Simulation summary

α-cristobalite SiO2(101) surface with 4.9 single silanol groups/nm², reaction O-SiMe(NMe2)2* + H2O → O-SiMe(NMe2)(OH)* + HNMe2 (co-reactant's ligand exchange; following O-H* + SiMe(NMe2)3 → O-SiMe(NMe2)2* + HNMe2; the grafted Si is bonded to one O of the surface), 1.63 nm² cell
functional: rev-vdW-DF2//r²SCAN+rVV10
remark: not checked against measurements; the by-product is still bonded
reaction energy (from the separated reactants to the adsorbed products, before desorption): 0.14 eV

ferroelectric orthorhombic HfO2, Li substituting for Hf
functional: r²SCAN with HSE06 band edges
remark: the carriers may be the host's own; a charge may not be stable; the host's gap may be too narrow; the carriers probably lie mostly on the host's atoms
transition level above valence band (+3/+1): 0.57 eV
transition level below conduction band (+3/+1): 5.52 eV

decomposition of surface-bound MoOCl4 to surface-bound MoOCl3 and Cl on Mo(110) already carrying 8.0 Cl adatoms per nm², 1.12 nm² cell
functional: optB88-vdW//rev-vdW-DF2
remark: the same calculation in rev-vdW-DF2 missed its lab check on clean surfaces' barriers; the layer rearranges into a higher form than its reference, and a lower one may exist; only an estimate, as no saddle converged
reverse activation barrier from the separately adsorbed products: 0.44 eV

diamond (C), substitutional Na atom, charge -1, spin 1, about C2v symmetry, nucleus: C with 4 C at 1.54 to 1.56 Å, 2.56 Å from the atom with the most spin, mean of 2 alike
functional: r²SCAN on HSE06 geometries
remark: in a test radical the isotropic part was over 25% off the all-electron value
isotropic ¹³C hyperfine coupling a: 7.04 MHz
axial ¹³C hyperfine coupling b (A∥ = a + 2b): -0.65 MHz

C-type Y2O3, Zn substituting for Y, on the Y site with 6 O neighbours at a mean 2.28 Å, net spin 3 μB at charge +2 and 2 μB at charge +1, in a metastable form at charge +2
functional: DD-r²SCAN
remark: the same atoms are lower as another defect; the carrier changes its orbital on the way; the host also self-traps holes; such barriers missed their lab check, and real ones can be far lower
Marcus capture barrier (hole capture at charge +1): 0.05 eV

dimerized Si(100)-(2×1) with one terminal Si-Cl bond per dimer atom, etch step (*Si)SiCl3 + H2O(g) → *SiH + SiCl3(OH)(g) (H2O breaking the last Si-Si back bond; once the site has reacted with 2 Cl2), 1.18 nm² cell
functional: rev-vdW-DF2//r²SCAN+rVV10
remark: not checked against measurements; includes the strain of a crowded layer; may include the relief of strain in an etched pit
reaction energy (from the separated reactants to the separated products): -2.74 eV
reaction energy (from the separated reactants to the adsorbed products, before desorption): -3.15 eV
desorption energy of the gaseous product: 0.41 eV

melt-quenched amorphous InGaZnO4 (quench rate 3 K/ps), O atom (bonded to 1 In, 1 Ga and 2 Zn; 2.80 Å from the defect) at interstitial H (charge +1; as a hydroxyl; nearest metals Ga at 2.3 Å, Ga at 2.6 Å, In at 2.8 Å, Zn at 2.9 Å and In at 3.0 Å)
functional: LAK on r²SCAN geometries
remark: such values missed their lab check; a learned potential made the glass; includes a lasting rearrangement of the glass
quadrupole coupling C_Q of ¹⁷O: 3.01 MHz

cubic Rh (space group Fm-3m, No. 225), in compression along [110], other stresses relaxed
functional: r2SCAN
remark: past the first instability in r2SCAN
transverse strain (along [001], at 12% compressive strain): 6.4 %
transverse strain (along [001], at 14% compressive strain): 9.0 %
transverse strain (along [001], at 16% compressive strain): 13.5 %
transverse strain (along [001], at 17.3% compressive strain): 15.7 %
transverse strain (along [001], at 18% compressive strain): 17.9 %
transverse strain (along [001], at 18.5% compressive strain): 19.5 %

clean Ir(111) single-crystal surface, ordered monolayer of the sulfonic acid C8H18O3S (R-SO3H → RSO3* + ½ H2, R = octyl), 4.49 molecules per nm², 2 per cell
functional: rev-vdW-DF2
remark: this kind of calculation missed its lab check; such tilts were far too large
mean tilt of the tails from the surface normal: 37.5 degrees

(0001) face of beta-Si3N4 bearing 6.0 NH2 and 6.0 NH species per square nanometre, C atom (in a molecule with no bond to the surface; bonded to 3 H and C; one of 9 alike) of intact adsorbed Ta(NtBu)(NEt2)3, coverage 0.67 per nm²
functional: r²SCAN on r²SCAN+rVV10 geometries
Bader charge of C (ground state): 0.06 e
Bader charge of C (with the core hole, counting its charge): -1.09 e
adsorbate's gain of Bader electrons with the core hole (which overstates the charge transfer): 0.06
range of the initial-state C 1s shifts over the like atoms (highest less lowest): 0.36 eV

Ge(100)(2×1) with 0.5 ML OH and 0.5 ML H paired on each dimer, with OH confined to one side of the row, Zr atom (in Cl3Zr; bonded to 3 Cl, and to 2 O of the surface) of reacted ZrCl4 (split into Cl3HOZr (with OH from the slab, on O) and Cl (on Ge)), coverage 0.78 per nm²
functional: PBEsol ΔSCF on r²SCAN+rVV10 geometries
remark: its lab check passed, but had no case like this; its calibration, in a metal, may not carry over; other products may be lower; less sure, as electrons probably drifted into a level that the hole pulls down; less sure for a transition metal in a compound
core-level Zr 3d5/2 binding energy (from the vacuum level of the adsorbate-free surface, calibrated to one measured line): 186.43 eV

adsorbed NiN on Al-terminated NiAl(100)
functional: RPBE//rev-vdW-DF2
remark: the same calculation in rev-vdW-DF2 missed its lab check
formation energy (against Ni(s), NH3(g) and H2(g)): 0.30 eV

clean anatase TiO2(101), C atom (in C3H9Si; bonded to 3 H and Si; one of 3 alike) of the adsorbed product of the step SiMe3(NMe2) → SiMe3* + NMe2*, coverage 0.86 per nm²
functional: PBEsol ΔSCF on r²SCAN+rVV10 geometries
remark: not checked against measurements; the product may have lower forms
core-level C 1s binding-energy shift (relative to C bonded to 3 H and Si in gaseous SiMe3(NMe2)): -0.19 eV